First-principles data

PBE run on TiTaAlC in P-3m1, Ga substituting for Al, 1 in 8 finished: ΔE_sub = -0.06 eV
PBE run on monoclinic ordered W₀.₅Mo₀.₅Te₂ in P2₁/m, no. 11, Se atom occupying a Te lattice site (site 3 of 4), 1/16 substitution (remark: doubtful: it includes the strain energy of another functional's geometry) finished: ΔE_sub = -0.71 eV
PBE run on tetragonal SnTiPb₂O₆ in P4mm, no. 99, Bi atom occupying a Sn lattice site, 1/4 substitution finished: ΔE_sub = 2.25 eV
PBEsol run on rhombohedral Nb₃ZrC₄ in R-3m, no. 166, O atom occupying a C lattice site (next to 6 Nb), 1/16 substitution finished: ΔE_sub = -2.98 eV
PBEsol run on marcasite-type RuP₂ in Pnnm, no. 58, Co atom occupying a Ru lattice site, 1/8 substitution (remark: doubtful: it includes the strain energy of another functional's geometry) finished: ΔE_sub = 0.54 eV
r2SCAN+SOC run on HfTiNi2Sn2 in Pmn21, As substituting for Sn (next to 4 Hf, 4 Ni and 2 Ti), 1 in 8 (remark: doubtful: it includes the strain energy of another functional's geometry) finished: ΔE_sub = -0.24 eV
PBE run on hexagonal In₃Ag₄Au in P-6m2, no. 187, Mg atom occupying an In lattice site (next to 12 In), 1/12 substitution (remark: doubtful: it includes the strain energy of another functional's geometry) finished: ΔE_sub = -0.37 eV
SevenNet-0+D3(BJ) (machine-learned potential) run on ZnGeN2 in R3m, C substituting for N (next to 3 Ge and 1 Zn), 1 in 14 finished: ΔE_sub = 1.72 eV
LDA run on Zn3S2Se in P3m1, In substituting for Zn (site 6 of 6), 1 in 18 (remark: doubtful: it includes the strain energy of another functional's geometry) finished: ΔE_sub = 1.91 eV
PET-MAD-S 1.6 (machine-learned potential) run on GeSi2C2Sn in P3m1, N substituting for C (next to 3 Si and 1 Sn), 1 in 8 finished: ΔE_sub = -0.16 eV
PBE run on orthorhombic BiIn₂Au₃Pd₆ in Fmmm, no. 69, Mg atom occupying an Au lattice site (next to 4 Bi and 8 Pd), 1/6 substitution (remark: doubtful: it includes the strain energy of another functional's geometry) finished: ΔE_sub = -1.07 eV
AM05 run on trigonal In₆SbAs₂P₃ in P31m, no. 157, Sn atom occupying an In lattice site (next to 2 As, 1 P and 1 Sb), 1/18 substitution (remark: doubtful: it includes the strain energy of another functional's geometry) finished: ΔE_sub = 0.57 eV
r2SCAN+D3(BJ) run on TiMoS4 in R3m, As substituting for S (site 2 of 4), 1 in 16 finished: ΔE_sub = 2.44 eV
PBEsol run on monoclinic ordered InSe₀.₂₅S₀.₇₅ in Pm, no. 6, N atom occupying a Se lattice site, 1/4 substitution (remark: doubtful: it relaxed to a cell whose proportions differ from the given one's by over 8%) finished: ΔE_sub = 2.70 eV
SCAN run on monoclinic AlGaIn₄P₆ in Pm, no. 6, As atom occupying a P lattice site (next to 2 Ga and 2 In), 1/12 substitution (remark: doubtful: it includes the strain energy of another functional's geometry) finished: ΔE_sub = 0.06 eV
PBEsol run on trigonal NbTa₂C₃ in P-3m1, no. 164, Ti atom occupying a Nb lattice site, 1/4 substitution finished: ΔE_sub = -0.84 eV